First-principles data

With LDA + Kubo-Greenwood on PBEsol geometries, we obtain for randomly distributed H interstitials in rhodium metal (Fm-3m, cubic) (12.0 defects per 100 lattice sites, static lattice, directionally averaged) (remark: not checked against measurements; the extrapolation to zero broadening is over 20% unsure) a ρ0 of 2.2 μΩ cm and a ρ_res/c (c = defect concentration) of 0.18 μΩ cm per % of sites.
With RPBE//rev-vdW-DF2, we obtain for an adlayer of NO on Si-terminated Mo3Si(110) (1.35 nm² cell) (remark: not checked against measurements) an average adsorption energy per adsorbate at a coverage of 0.7 nm⁻² (negative if bound) of -1.86 eV, an average adsorption energy per adsorbate at a coverage of 3.0 nm⁻² (negative if bound) of -1.83 eV, an average adsorption energy per adsorbate at a coverage of 5.9 nm⁻² (negative if bound) of -1.78 eV and an average adsorption energy per adsorbate at a coverage of 8.9 nm⁻² (negative if bound) of -1.50 eV.
Calculations on an O atom (bonded to 2 In, 1 Ga and 1 Zn at 1.93 to 2.27 Å) in amorphous In-Ga-Zn-O (In:Ga:Zn = 2:1:3) (quenched structure 1, no defects) with HSE06 on r2SCAN geometries (remark: such values missed their lab check; a learned potential made the glass) yield a ¹⁷O QCC (C_Q) of -2.45 MHz.
Calculations on the reaction Ge2H6(g) → GeH3* + GeH3* (dissociative adsorption; GeH3 goes to the Si atom and GeH3 to the Ge atom) at two bonded surface atoms (bare Si and bare Ge) on Si(110) surface with its remaining dangling bonds terminated by H (1.25 nm² supercell) with r2SCAN+rVV10 (remark: not checked against measurements) yield a reactant adsorption energy (negative if bound) of -0.53 eV and an energy of reaction from isolated reactants to product, at the best site identified of -2.27 eV.
With ωB97M-V//r2SCAN+rVV10, we obtain for the reaction Sr* + 2 F* + Zn(C2H5)2(g) → Sr vacancy + SrF(C2H5)(g) + ZnF(C2H5)(g) at a top Sr atom (originally bonded to 7 F) on SrF2(111) surface (1.29 nm² supercell) (remark: r2SCAN+rVV10 missed its lab check on which materials etch) an overall reaction energy per atom removed of 8.49 eV.
Calculations on the gas-phase dissociation InCl(OEt) → InCl + OEt with ωB97M-V//ωB97X-D3(BJ) (remark: not checked against measurements; a structure keeps a stray imaginary mode) yield a bond dissociation energy at 0 K of 0.98 eV.
With ωB97M-V//ωB97X-D3(BJ), we obtain for gaseous CuCp(SMe2) (name: (cyclopentadienyl)(dimethyl sulfide)copper) (remark: not checked against measurements) an adiabatic IP of 6.85 eV and an adiabatic electron affinity (AEA) with the anion as a loose complex of fragments of 0.08 eV.
With r2SCAN ΔSCF, we obtain for a Hf atom (bonded to 5 O at 2.03 to 2.24 Å; 2.9 Å into the orthorhombic Hf0.5Zr0.5O2 from the electrode's outer plane that the polarization points away from) in a stack of TiN(111)/orthorhombic Hf0.5Zr0.5O2/TiN(111) stack (remark: atoms' shifts narrowly missed their lab check; one small model of the interface; the stack's own moments are left out; a final state screened by an electron from the metal, up to 1 eV under the poorly screened one; the oxide's binding energies are probably too high) an offset of the solid's Fermi-referenced Hf 4f binding energy from the vacuum-referenced Hf 4f ionization energy of gaseous HfF4 of -9.04 eV.
Calculations on gaseous HfCpCl3⁻ (doublet, anion of: trichloro(cyclopentadienyl)hafnium) with ωB97X-D3(BJ) yield a stockholder (Hirshfeld) charge on Hf of 0.41 e, a Hirshfeld (stockholder) charge of coordinated cyclopentadienyl of -0.35 e, a minimum Hirshfeld charge on a single Cl atom of -0.37 e, a maximum Hirshfeld atomic charge q_max(Cl) of -0.33 e, a Hirshfeld spin density on Hf of 0.55 and a Hirshfeld spin population on the Cp ligand of 0.31.
With TASK, we obtain for an O dangling bond (backed by one Si) near the interface of SiO2 on Si(001) (model 3) (5.4 Å into the amorphous SiO2 from interface 1) (remark: one site in one model; shallow levels aren't counted) a Fermi-level-independent charge state within the band gap of Si of -1 e.
Calculations on the type A step edge (close-packed, square-microfaceted) on the nitrogen-terminated (111) face of titanium mononitride (Fm-3m, cubic) ((112) vicinal, 6.9 Å terraces, step height 1 layer, no reconstruction, 2nd-lowest-energy edge termination (PBEsol, midpoint μ), min. CN = 3 at Ti, N deficit 1.3 atoms/period vs bulk + terraces) with r2SCAN+rVV10 on rescaled PBEsol geometries (remark: run without spin, though a magnetic state lies lower; such dipoles came out smaller than the few measured ones) yield a step dipole per period along the edge (positive values lower the work function) of 1.855 D.
Calculations on silver impurity at the (11-21)[1-100] symmetric tilt boundary in hexagonal close-packed ruthenium (segregation site: most compressed Ru, boundary area per solute atom = 0.84 nm²) with DFT-r2SCAN (remark: this method missed its lab check) yield a segregation energy from substitutional solution in bulk ruthenium (negative when the solute is bound) of -0.21 eV.
Calculations on the reaction Hf(NMe2)4 → C8H23HfN4* + H* (by C-H scission; Hf(NMe2)4 = tetrakis(dimethylamido)hafnium) at a full inhibitor layer of 2,2,6,6-tetramethyl-3,5-heptanedione (enol) (bound by Hthd → C11H19O2* + ½ H2; 1.3 per nm²), less one molecule per cell, on bare W(110) (1.48 nm² cell, gas at 10 Pa) with transition-state theory on rev-vdW-DF2//r2SCAN+rVV10 (remark: not checked against measurements; with estimated vibrations) yield a log10(r_net / s⁻¹) per site at 150 °C, competing reactions neglected of 4.1, a log10(r_net / s⁻¹) per site at 250 °C, competing reactions neglected of 4.1 and a log10(r_net / s⁻¹) per site at 350 °C, competing reactions neglected of 4.0.
Calculations on Pt_Al–V_Al defect complex in Al3Pt2 (P-3m1, trigonal) with DFT-r2SCAN (remark: this method missed its lab check on diffusion in compounds; its lowest form is 2 × Al vacancy plus Pt interstitial; a lower path may exist) yield an Em along c of 1.46 eV, a Q∥c (formation plus migration), stoichiometric crystal at 300 °C of 5.55 eV and an activated-state energy for defect transport in the c direction, measured from the unreconstructed structure of 1.14 eV.
With transition-state theory with Eckart tunneling on PW6B95-D3(BJ)//ωB97X-D3(BJ), we obtain for the gas-phase ligand exchange MoH2Cp2 + Al(CH3)3 → MoH(CH3)Cp2 + AlH(CH3)2 (remark: not checked against measurements) a log₁₀[k∞(100 °C)/(cm³ molec⁻¹ s⁻¹)] of -33.8, a log₁₀[k∞(200 °C)/(cm³ molec⁻¹ s⁻¹)] of -29.9, a log₁₀[k∞(300 °C)/(cm³ molec⁻¹ s⁻¹)] of -27.4 and a log₁₀[k∞(400 °C)/(cm³ molec⁻¹ s⁻¹)] of -25.6.
With LAK on r2SCAN geometries, we obtain for an O atom (bonded to 1 In and 2 Zn; 2.76 Å from the defect) at an O vacancy holding one H (charge +1; as H on metal; the missing O was bonded to 1 Ga and 3 Zn; nearest metals Ga at 1.7 Å, Zn at 2.0 Å, Zn at 2.3 Å, Zn at 2.6 Å and Ga at 3.8 Å) in amorphous InGaZnO4 of low density (4.75 g/cm³) (remark: such values missed their lab check; a learned potential made the glass) a ¹⁷O QCC (C_Q) of 5.27 MHz.
Calculations on a Ga dangling bond (backed by three N) near the interface of SiO2 on the polar faces of Al0.25Ga0.75N (0.6 Å into the Al0.25Ga0.75N from interface 1, the metal face, (0001), of Al0.25Ga0.75N against SiO2, total charge 0, reaction: Ga• + H2O → Ga-OH + H) with DFT-r2SCAN (remark: one path at one site in one model; the released atom ends up bonded, not free; may include a change elsewhere in the stack; the reactants have a lower arrangement; the products have a lower arrangement; not checked against measurements) yield an energy change of the reaction (products minus reactants) of 1.54 eV.
Calculations on the etch step (*Ge)2GeF2 + HF(g) → (*Ge)GeF3 + *GeH (HF breaking the Ge-Ge back bond; once the site has reacted with 1 HF) on Ge(111), with one H on each top Ge atom (1.25 nm² cell) with transition-state theory on RPBE//r2SCAN+rVV10 (remark: r2SCAN+rVV10 missed its lab check on barriers) yield a log base 10 of the number of barrier crossings per second per open site from the gas at 25 °C and 1 Torr of -22.5, a log base 10 of the number of barrier crossings per second per open site from the gas at 250 °C and 1 Torr of -11.6, a log base 10 of the number of barrier crossings per second per open site from the gas at 600 °C and 1 Torr of -5.8 and a log10(k/s⁻¹) for barrier crossing from the adsorbed state at 25 °C of -15.0.
Calculations on a Si dopant on an O site in cubic STO (Pm-3m, cubic) (Δμi = 0 for all elements, relative to the elemental phases) with rev-vdW-DF2 with HSE06 band edges (remark: the perfect host is probably unstable at 0 K; an unsure finite-size correction; not checked against measurements) yield a defect formation energy with EF halfway between the VBM and CBM of 1.29 eV and a stable charge state q at midgap EF of 6 e.
Calculations on MoO2Cl2 adsorbed on amorphous MoO3 with 4.1 OH per nm² (a model of molybdenum's native oxide) (1.46 nm² cell) with optB88-vdW//r2SCAN+rVV10 (remark: not checked against measurements; one patch of a glass that a learned potential made) yield a molecular adsorption energy (negative if bound) of -0.94 eV.
Calculations on oxygen vacancy in amorphous indium–gallium–zinc oxide (In:Ga:Zn atomic ratio 3:1:1) (EF at CBM, ½O2 as reference state, 168-atom structure no. 7) with DFT-HSE06 (remark: a learned potential made the glass; not checked against measurements) yield a min. E_f over sites (charge state +2) of 1.60 eV and a min. E_f over sites (charge state 0) of 2.36 eV.
Calculations on a Ru interstitial defect in diamond cubic silicon (Fd-3m, cubic) (charge 0, spin 1, about Td symmetry, nucleus: Ru with 10 Si at 2.43 to 2.74 Å, part of the defect and with the most spin) with DD-PBE0 on HSE06 geometries (remark: not checked against measurements) yield a CQ(¹⁰¹Ru) of 0.00 MHz.
Calculations on a shorted capacitor of polar (Pca21) HfO2 (001) between Ag(111) electrodes (8 cation planes thick, fcc Ag strained to fit the film, abrupt single-domain model, polarization counted from cubic fluorite) with LDA on r2SCAN+rVV10 geometries (remark: the same calculation in HSE06 missed its lab check) yield a conduction-band offset from the electrode Fermi level (P away from the interface) of 2.29 eV, a Φn (P pointing toward the interface) of 1.90 eV, a hole barrier Φh at the interface with negative bound polarization charge of 1.99 eV and a depth of the valence-band maximum below the electrode Fermi level (P toward the interface) of 2.39 eV.
With r2SCAN+rVV10//rev-vdW-DF2, we obtain for gaseous GaC2H9N2 in the saturated vapor over solid Ga2(C2H7N2)2H4 (C2H7N2 has SMILES CN(C)[NH-]) (molecular crystal, space group Cc, 2 formula units per primitive cell) (remark: the same calculation in rev-vdW-DF2 missed its lab check on differences between like compounds; melting and decomposition are ignored) a mole fraction at the temperature giving a vapor pressure of 1 Torr of 1.4e-07.